Calculated properties

Ga2O5Si [Pnma, no. 62], under biaxial strain of -3% in the (010) plane
functional: GFN1-xTB (tight binding)
E_strained − E_unstrained: 13.02 meV/atom
mean in-plane stress σ∥ (positive = tensile): -5.873 GPa

In2AlAsSb2 [P3m1], -0.8% biaxial strain in the (0001) plane
functional: MACE-MPA-0 (machine-learned potential)
E_strained − E_unstrained: 1.112 meV/atom
mean in-plane stress σ∥ (positive = tensile): -0.712 GPa

Cd5S3Se3Zn [P3m1, no. 156], under biaxial strain of +1% in the (0001) plane
functional: r2SCAN meta-GGA
E_strained − E_unstrained: 1.144 meV/atom
mean in-plane stress σ∥ (positive = tensile): 0.836 GPa

LaAlH6 [R-3m], +0.5% biaxial strain in the (0001) plane
functional: rSCAN
E_strained − E_unstrained: -0.079 meV/atom
mean in-plane stress σ∥ (positive = tensile): 0.803 GPa

CoCr2O4 [F-43m], -0.75% biaxial strain in the (111) plane
functional: rigid-ion Morse (force field)
E_strained − E_unstrained: 1.245 meV/atom
mean in-plane stress σ∥ (positive = tensile): -2.554 GPa

GePdPtSi [Pm, no. 6], uniaxial strain ∥ [001]: -3.6%, transverse dimensions constant
functional: MACE-MPA-0 (machine-learned potential)
E_strained − E_unstrained: 16.48 meV/atom
uniaxial stress σ (positive in tension): -9.905 GPa

ordered Sn0.5Ge0.5 [P3m1, no. 156], uniaxial strain ∥ [0001]: -1.2%
functional: GGA-PBEsol
remark: doubtful
E_strained − E_unstrained: 1.180 meV/atom

LaLu2O6Y [Pm, no. 6], uniaxial strain ∥ [100]: -2%
functional: GGA-PBE
E_strained − E_unstrained: 2.213 meV/atom
uniaxial stress σ (positive in tension): -2.329 GPa

SiC [P63mc], +1.6% biaxial strain in the (0001) plane, other dimensions held
functional: PET-OMAD-S (machine-learned potential)
E_strained − E_unstrained: 9.304 meV/atom
mean in-plane stress σ∥ (positive = tensile): 8.704 GPa

B2 AgZn, uniaxial strain ∥ [110]: +2.25%, transverse dimensions constant
functional: MACE-MPA-0 (machine-learned potential)
E_strained − E_unstrained: 3.218 meV/atom
uniaxial stress σ (positive in tension): 2.740 GPa

ordered Hf0.75Ti0.25Se2, freestanding sheet, -0.5% in-plane uniaxial strain perpendicular to the shortest lattice vector
functional: rev-vdW-DF2
E_strained − E_unstrained: 0.267 meV/atom
in-plane uniaxial stress (+ tensile, − compressive): -0.399 N/m

ZrTa4C5 [C2/m], +0.8% biaxial strain in the (001) plane
functional: PET-MAD-S 1.6 (machine-learned potential)
E_strained − E_unstrained: 2.399 meV/atom
mean in-plane stress σ∥ (positive = tensile): 4.045 GPa

cubic BaZrO3 [Pm-3m], +0.8% uniaxial strain along [111]
functional: DFT-LDA
E_strained − E_unstrained: 0.590 meV/atom
uniaxial stress σ (positive in tension): 1.810 GPa

MnP-type NiSi [Pnma, no. 62], uniaxial strain ∥ [010]: -1%
functional: GFN1-xTB (tight binding)
remark: doubtful: it relaxed to a cell whose proportions differ from the given one's by over 8%
E_strained − E_unstrained: 0.055 meV/atom
uniaxial stress σ (positive in tension): -0.430 GPa

AlIn5Pt3 [P3m1, no. 156], uniaxial strain ∥ [0001]: -1.5%
functional: MACE-MPA-0 (machine-learned potential)
E_strained − E_unstrained: 1.267 meV/atom
uniaxial stress σ (positive in tension): -1.249 GPa

Au3In4Sn2 [P-3m1], +2.25% uniaxial strain along [0001]
functional: PET-OMat-S (machine-learned potential)
E_strained − E_unstrained: 1.421 meV/atom
uniaxial stress σ (positive in tension): 0.795 GPa